{"compound": "Sc5MnCu4", "space_group": "P4/mmm", "system": "(110) surface, 9.0 Å film", "method": "DFT (PBEsol)", "specific surface energy [J/m2]": 1.37}
{"compound": "Zr2Nb2CN", "space_group": "P4mm, no. 99", "system": "hafnium replacing zirconium (Hf_Zr) (next to 1 N), 25% Hf doping", "method": "MS-B86bl", "mean density of states in a window of roughly ±0.4 eV centred on E_F [states/eV per atom]": 0.632}
{"compound": "Ti3NbC2N2(11-20)", "space_group": "R3m, no. 160", "system": "4.6 Å thick layer", "method": "r2SCAN meta-GGA", "vacuum work function [eV]": 3.60}
{"compound": "Hf3ZrRh2", "space_group": "P4mm", "system": "Nb substituting for Zr, 1 in 4", "method": "optB88-vdW", "mean density of states in a window of roughly ±0.4 eV centred on E_F [states/eV per atom]": 0.726}